Computed values

With r2SCAN+U, we obtain for RbCeScCl6 [C2/c] a magnetic moment at the Ce site of 1.23 μB and a magnetic moment at the Sc site of 0.44 μB. With r2SCAN+U, we obtain for PuV3O9 [C2/c] a magnetic moment at the Pu site of 4.30 μB. With r2SCAN meta-GGA, we obtain for tetragonal AgGa₃Cr₈Se₁₆ [P-4m2] a magnetic moment at the Ag site of -0.04 μB. Calculations on orthorhombic EuMgPb [Pnma] with r2SCAN meta-GGA yield a magnetic moment at the Eu site of 6.92 μB and a magnetic moment at the Pb site of -0.06 μB. With r2SCAN meta-GGA, we obtain for La2CuPdO6 [R-3] a magnetic moment at the Cu site of 0.68 μB, a magnetic moment at the Pd site of -0.08 μB and a magnetic moment at the O site of 0.07 μB. With r2SCAN meta-GGA, we obtain for Bi2ScIrO8 [Cmmm] a magnetic moment at the Ir site of 0.56 μB. With r2SCAN+rVV10, we obtain for cubic Cs₂NaAmBr₆ [Fm-3m] a magnetic moment at the Am site of 5.82 μB. With r2SCAN+rVV10, we obtain for monoclinic TiV₂Te₆ [C2/m] a magnetic moment at the Ti site of 0.19 μB and a magnetic moment at the V site of 1.69 μB. Calculations on tetragonal Ba₃LaTi₄O₁₂ [P4/mmm] with r2SCAN+U yield a magnetic moment at the Ti site of 0.20 μB. With r2SCAN+U, we obtain for triclinic CsMo(AsO₄)₂ [P-1] a magnetic moment at the Mo site of 0.55 μB. With r2SCAN meta-GGA, we obtain for Zr3Fe2Co [Cmmm] a magnetic moment at the Fe site of 1.59 μB and a magnetic moment at the Co site of 1.38 μB. Calculations on cubic Ti₂Ni [Fd-3m] with r2SCAN meta-GGA yield a magnetic moment at the Ni site of 0.04 μB. Calculations on monoclinic CrP₂O₇ [C2] with r2SCAN+U yield a magnetic moment at the Cr site of 1.78 μB. With r2SCAN meta-GGA, we obtain for monoclinic CsRb₂EuF₆ [C2/m] a magnetic moment at the Eu site of 5.87 μB. With r2SCAN+rVV10, we obtain for rhombohedral Rb₄CeY₃Te₈ [R-3m] a magnetic moment at the Ce site of 1.04 μB. Calculations on Zr4CrZn3 [P4/mmm] with r2SCAN meta-GGA yield a magnetic moment at the Cr site of 2.39 μB. Calculations on PtF6 [Pnma] with r2SCAN+rVV10 yield a magnetic moment at the Pt site of 0.65 μB. With r2SCAN meta-GGA, we obtain for monoclinic FePd₂Cu₂ [C2/m] a magnetic moment at the Fe site of 3.36 μB and a magnetic moment at the Pd site of 0.20 μB. With r2SCAN+rVV10, we obtain for Tl2MnTi2Se6 [C2/m] a magnetic moment at the Mn site of 4.25 μB and a magnetic moment at the Ti site of 0.18 μB. With r2SCAN meta-GGA, we obtain for cubic Gd₄Ru₆O₁₉ [I23] a magnetic moment at the Gd site of 6.91 μB and a magnetic moment at the Ru site of 0.78 μB. Calculations on hexagonal TaS₂ [P6₃/mmc] with r2SCAN+rVV10 yield a magnetic moment at the Ta site of 0.32 μB. Calculations on monoclinic HgPuV₂O₈ [C2/m] with r2SCAN meta-GGA yield a magnetic moment at the Pu site of 3.53 μB and a magnetic moment at the V site of 0.03 μB. With r2SCAN meta-GGA, we obtain for orthorhombic TaV₂Ge₆ [C222] a magnetic moment at the V site of 0.45 μB. With r2SCAN meta-GGA, we obtain for triclinic Bi₂AuPuO₈ [P-1] a magnetic moment at the Pu site of 0.98 μB.